Simulation summary

Calculations on antisite disorder in TiAl (space group P4/mmm) (long-range order parameter 0.90, where 1 is ordered and 0 random) with GGA-PBEsol yield a smallest nearest-neighbour separation between aluminum atoms of 2.75 Å, a minimum Al–Ti nearest-neighbor distance of 2.70 Å and a smallest nearest-neighbour separation between titanium atoms of 2.74 Å. With GGA-PBEsol, we obtain for ruthenium atoms randomly occupying aluminum lattice sites in RuAl (space group Pm-3m, No. 221) (2.8 per 100 lattice sites, or 6% of the Al sites) a smallest nearest-neighbour separation between aluminum atoms of 2.90 Å, a minimum Al–Ru nearest-neighbor distance of 2.52 Å and a smallest nearest-neighbour separation between ruthenium atoms of 2.47 Å. With GGA-PBEsol, we obtain for amorphous Mo65Al35 (melt-quenched) (remark: a learned potential made the glass) a minimum Al–Al pair distance r<sub>min</sub> of 2.46 Å, a d<sub>min</sub>(Al–Mo) of 2.48 Å and a minimum Mo–Mo pair distance r<sub>min</sub> of 2.39 Å. With GGA-PBEsol, we obtain for aluminum atoms randomly occupying rhodium lattice sites in Rh (space group Fm-3m, No. 225) (5.8 per 100 lattice sites) a smallest nearest-neighbour separation between aluminum atoms of 2.80 Å, a minimum Al–Rh nearest-neighbor distance of 2.59 Å and a smallest nearest-neighbour separation between rhodium atoms of 2.62 Å. Calculations on site-exchange disorder in Re<sub>2</sub>Al (space group I4/mmm, No. 139) (long-range order parameter 0.74, where 1 is ordered and 0 random) with GGA-PBEsol (remark: a cell changed shape, which a film might not allow) yield a smallest nearest-neighbour separation between aluminum atoms of 2.64 Å, a minimum Al–Re nearest-neighbor distance of 2.52 Å and a smallest nearest-neighbour separation between rhenium atoms of 2.54 Å. With GGA-PBEsol, we obtain for a random distribution of aluminum vacancies in RhAl (space group Pm-3m, No. 221) (6.1 per 100 lattice sites, or 12% of the Al sites) a smallest nearest-neighbour separation between aluminum atoms of 2.81 Å, a minimum Al–Rh nearest-neighbor distance of 2.45 Å and a smallest nearest-neighbour separation between rhodium atoms of 2.58 Å. With GGA-PBEsol, we obtain for amorphous LiAl (a-LiAl) (melt-quenched) (remark: a learned potential made the glass) a minimum Al–Al pair distance r<sub>min</sub> of 2.52 Å, a d<sub>min</sub>(Al–Li) of 2.47 Å and a minimum Li–Li pair distance r<sub>min</sub> of 2.44 Å. With GGA-PBEsol, we obtain for amorphous CuAl (a-CuAl) (melt-quenched) (remark: a learned potential made the glass) a minimum Al–Al pair distance r<sub>min</sub> of 2.55 Å, a d<sub>min</sub>(Al–Cu) of 2.35 Å and a minimum Cu–Cu pair distance r<sub>min</sub> of 2.32 Å.